LiLaTe2 [P-3m1]
functional: PET-OMat-S (machine-learned potential)
elastic stiffness c44: 12.64 GPa
Poisson's ratio (Voigt–Reuss–Hill average): 0.256
longitudinal sound velocity v_l (polycrystalline): 3.068 km s⁻¹
aggregate shear-wave velocity V_S: 1.758 km s⁻¹
Θ_D (elastic): 183.2 K

barium magnesium copper phosphide Ba3Mg2Cu2P4 [P-3m1, #164]
functional: PET-MAD-S 1.6 (machine-learned potential)
elastic stiffness c44: 40.87 GPa
Poisson's ratio (Voigt–Reuss–Hill average): 0.227
longitudinal sound velocity v_l (polycrystalline): 4.877 km s⁻¹
aggregate shear-wave velocity V_S: 2.899 km s⁻¹
Θ_D (elastic): 331.1 K

strontium indium phosphide SrInP [P3m1, #156]
functional: PET-OMAD-S (machine-learned potential)
elastic stiffness c44: 31.63 GPa
Poisson's ratio (Voigt–Reuss–Hill average): 0.218
longitudinal sound velocity v_l (polycrystalline): 4.087 km s⁻¹
aggregate shear-wave velocity V_S: 2.453 km s⁻¹
Θ_D (elastic): 267.9 K

intermetallic Zr2RuRh [Fm-3m, #225]
functional: SG4
elastic stiffness c44: 60.93 GPa
Poisson's ratio (Voigt–Reuss–Hill average): 0.389
longitudinal sound velocity v_l (polycrystalline): 5.149 km s⁻¹
aggregate shear-wave velocity V_S: 2.196 km s⁻¹
Θ_D (elastic): 287.0 K

ordered In0.5Al0.5P0.5As0.5 [R3m, #160]
functional: PET-OMAD-S (machine-learned potential)
elastic stiffness c44: 27.15 GPa
Poisson's ratio (Voigt–Reuss–Hill average): 0.286
Vickers hardness (empirical model): 4.897 GPa
longitudinal sound velocity v_l (polycrystalline): 5.041 km s⁻¹
aggregate shear-wave velocity V_S: 2.758 km s⁻¹
Θ_D (elastic): 316.9 K

intermetallic VW4 [R-3m, #166]
functional: PET-OMAD-S (machine-learned potential)
elastic stiffness c44: 106.4 GPa
Poisson's ratio (Voigt–Reuss–Hill average): 0.326
longitudinal sound velocity v_l (polycrystalline): 4.902 km s⁻¹
aggregate shear-wave velocity V_S: 2.489 km s⁻¹
Θ_D (elastic): 335.4 K

cesium actinium fluoride CsAcF4 [P4/mmm, #123]
functional: SevenNet-l3i5 (machine-learned potential)
elastic stiffness c44: 13.40 GPa
Poisson's ratio (Voigt–Reuss–Hill average): 0.292
longitudinal sound velocity v_l (polycrystalline): 3.633 km s⁻¹
aggregate shear-wave velocity V_S: 1.970 km s⁻¹
Θ_D (elastic): 235.3 K

In5NP4 [R3m, #160]
functional: GFN1-xTB (tight binding)
elastic stiffness c44: 19.95 GPa
Poisson's ratio (Voigt–Reuss–Hill average): 0.337
Vickers hardness (empirical model): 3.631 GPa
longitudinal sound velocity v_l (polycrystalline): 4.533 km s⁻¹
aggregate shear-wave velocity V_S: 2.246 km s⁻¹
Θ_D (elastic): 257.4 K

potassium gold bromide K2AuBr4 [P4/mmm, #123]
functional: MACE-MPA-0 (machine-learned potential)
elastic stiffness c44: 4.67 GPa
Poisson's ratio (Voigt–Reuss–Hill average): 0.283
longitudinal sound velocity v_l (polycrystalline): 2.109 km s⁻¹
aggregate shear-wave velocity V_S: 1.160 km s⁻¹
Θ_D (elastic): 115.7 K

Hf3Ge3N8 [R-3m, #166]
functional: DFT (PBEsol)
elastic stiffness c44: 97.23 GPa
frequency of the highest optical mode at Γ in the computed cell: 781.4 cm⁻¹
Poisson's ratio (Voigt–Reuss–Hill average): 0.271
longitudinal sound velocity v_l (polycrystalline): 6.449 km s⁻¹
aggregate shear-wave velocity V_S: 3.618 km s⁻¹
Θ_D (elastic): 528.6 K

Ga4BAs5 [I-4m2, #119]
functional: PET-OMat-S+D3(BJ) (machine-learned potential)
elastic stiffness c44: 54.24 GPa
Poisson's ratio (Voigt–Reuss–Hill average): 0.254
Vickers hardness (empirical model): 6.770 GPa
longitudinal sound velocity v_l (polycrystalline): 5.076 km s⁻¹
aggregate shear-wave velocity V_S: 2.913 km s⁻¹
Θ_D (elastic): 349.9 K

LiCu2SbS4 [I-42m, #121]
functional: DFT (PBEsol)
elastic stiffness c44: 28.99 GPa
Poisson's ratio (Voigt–Reuss–Hill average): 0.334
longitudinal sound velocity v_l (polycrystalline): 4.652 km s⁻¹
aggregate shear-wave velocity V_S: 2.323 km s⁻¹
Θ_D (elastic): 287.5 K

cesium sodium arsenide CsNa2As [R3m, #160]
functional: MACE-MPA-0 (machine-learned potential)
elastic stiffness c44: 3.43 GPa
Poisson's ratio (Voigt–Reuss–Hill average): 0.235

zinc indium gallium selenide Zn3InGaSe6 [R3m, #160]
functional: DFT (PBEsol)
elastic stiffness c44: 16.04 GPa
Poisson's ratio (Voigt–Reuss–Hill average): 0.337
longitudinal sound velocity v_l (polycrystalline): 3.852 km s⁻¹
aggregate shear-wave velocity V_S: 1.911 km s⁻¹
Θ_D (elastic): 222.9 K

intermetallic Ti3NbMoAl3 [P4mm, #99]
functional: SevenNet-l3i5 (machine-learned potential)
remark: doubtful: it relaxed to a cell whose proportions differ from the given one's by over 8%
elastic stiffness c44: 60.92 GPa
Poisson's ratio (Voigt–Reuss–Hill average): 0.381

Ti2GeO [R-3m, #166]
functional: SevenNet-0 (machine-learned potential)
remark: doubtful: the cell is unstable against strain in DFT
elastic stiffness c44: 58.40 GPa
Poisson's ratio (Voigt–Reuss–Hill average): 0.367
longitudinal sound velocity v_l (polycrystalline): 6.202 km s⁻¹
aggregate shear-wave velocity V_S: 2.840 km s⁻¹
Θ_D (elastic): 403.6 K

calcium yttrium tin oxide CaY2SnO6 [R3, #146]
functional: MACE-MPA-0 (machine-learned potential)
elastic stiffness c44: 58.66 GPa
Poisson's ratio (Voigt–Reuss–Hill average): 0.303
longitudinal sound velocity v_l (polycrystalline): 6.326 km s⁻¹
aggregate shear-wave velocity V_S: 3.365 km s⁻¹
Θ_D (elastic): 460.5 K

intermetallic BaYPt2 [P4/mmm, #123]
functional: PET-MAD-S 1.6 (machine-learned potential)
elastic stiffness c44: 18.68 GPa
Poisson's ratio (Voigt–Reuss–Hill average): 0.330
longitudinal sound velocity v_l (polycrystalline): 3.130 km s⁻¹
aggregate shear-wave velocity V_S: 1.577 km s⁻¹
Θ_D (elastic): 181.1 K

sodium silver zirconium selenide NaAg3ZrSe4 [P-43m, #215]
functional: DFT (PBEsol)
elastic stiffness c44: 7.42 GPa
longitudinal sound velocity v_l (polycrystalline): 3.127 km s⁻¹

Ta2MoPd [Fm-3m]
functional: DFT (PBEsol)
elastic stiffness c44: 99.37 GPa
polarization-averaged intraband plasma energy: 5.787 eV
mean ρ_0 × λ over crystal directions: 6.605 10⁻¹⁶ Ω m²
Poisson's ratio (Voigt–Reuss–Hill average): 0.369
longitudinal sound velocity v_l (polycrystalline): 4.749 km s⁻¹
aggregate shear-wave velocity V_S: 2.162 km s⁻¹

intermetallic CaLaPdCu [F-43m, #216]
functional: DFT-LDA
elastic stiffness c44: 26.59 GPa
Poisson's ratio (Voigt–Reuss–Hill average): 0.339
longitudinal sound velocity v_l (polycrystalline): 3.947 km s⁻¹
aggregate shear-wave velocity V_S: 1.950 km s⁻¹
Θ_D (elastic): 234.3 K

ordered Cs0.5K0.5LiSe [P4mm, #99]
functional: MACE-MPA-0 (machine-learned potential)
elastic stiffness c44: 7.23 GPa
Poisson's ratio (Voigt–Reuss–Hill average): 0.228
longitudinal sound velocity v_l (polycrystalline): 2.899 km s⁻¹
aggregate shear-wave velocity V_S: 1.720 km s⁻¹
Θ_D (elastic): 187.3 K

intermetallic HfRuPdGa [I-4m2, #119]
functional: PET-OMat-S (machine-learned potential)
elastic stiffness c44: 78.61 GPa
Poisson's ratio (Voigt–Reuss–Hill average): 0.347
longitudinal sound velocity v_l (polycrystalline): 4.626 km s⁻¹
aggregate shear-wave velocity V_S: 2.241 km s⁻¹
Θ_D (elastic): 298.3 K

PbSn4Se5 [R-3m]
functional: DFT (PBEsol)
elastic stiffness c44: 50.67 GPa
Poisson's ratio (Voigt–Reuss–Hill average): 0.258
longitudinal sound velocity v_l (polycrystalline): 3.822 km s⁻¹
aggregate shear-wave velocity V_S: 2.182 km s⁻¹
Θ_D (elastic): 241.4 K